DFT results

## methylated amorphous SiO2 with 2.8 × 10¹⁴ Si-CH3/cm² and 1.4 × 10¹⁴ OH/cm² (SiOCH model), reaction OctSH → C8H17S* + H* (by S-H scission, opening one of the surface's Si-O bonds; OctSH = 1-octanethiol), 2.90 nm² periodic slab, gas held at 10 Pa
transition-state theory on ωB97M-V//r2SCAN+rVV10 results
remark: r2SCAN+rVV10 missed its lab check on sticking probabilities; one patch of a glass that a learned potential made; the slab may have a lower form
Arrhenius activation energy E_a with the adsorbed state as initial state, T = 250 °C: 1.53 eV
log10 of the rate constant from the adsorbed state in s⁻¹ at 250 °C: -2.3
log10(k_−1/s⁻¹) for the reverse step at 250 °C: 1.7
log10 of the forward rate per site in s⁻¹ at 250 °C, ignoring the reverse reaction: -9.0

## amorphous Si3N4 with 4.3 NH2 and 4.3 NH per nm², reaction [C8H17O3P]H* + RuO4 → [C8H17O3P]ORuO2(OH)* at a full inhibitor layer of octylphosphonic acid (bound by OctPO3H2 + NH2* → PC8H18O3* + NH3; 4.3 per nm²), 1.16 nm² cell, gas at 10 Pa
transition-state theory on optB88-vdW//r2SCAN+rVV10 results
remark: not checked against measurements; its edge-sharing tetrahedra may be unusually reactive; one patch of a glass that a learned potential made; the slab has a lower form; with estimated vibrations
Arrhenius activation energy E_a with the adsorbed state as initial state, T = 250 °C: 0.92 eV
log10 of the rate constant from the adsorbed state in s⁻¹ at 250 °C: 3.4
log10(k_−1/s⁻¹) for the reverse step at 250 °C: -4.9
log10 of the reactive sticking coefficient at 250 °C: -8.4